| compound | symmetry | theory | formation energy [eV per atom] |
|---|---|---|---|
| Gd2NiPtO6 | P21/c | r²SCAN+U | -2.44 |
| tetragonal FeCo2Rh9 | P4/mmm | DFT (r2SCAN) | -0.02 |
| orthorhombic YRhB4 | Pbam | DFT (r2SCAN) | -0.67 |
| C10H12I4N2Pb | P21/c | r²SCAN+rVV10 | -0.20 |